{"formula": "non-crystalline InGaZnO4", "case": "O atom (bonded to 2 In and 1 Ga; 3.22 Å from the defect) at an O vacancy (charge 0; the missing O was bonded to 2 In and 1 Ga; nearest metals Ga at 1.7 Å, In at 1.9 Å, In at 2.7 Å, In at 3.5 Å and In at 3.6 Å)", "xc": "HSE06 on r²SCAN geometries", "remark": "such values missed their lab check; a learned potential made the glass", "¹⁷O C_Q [MHz]": 5.79}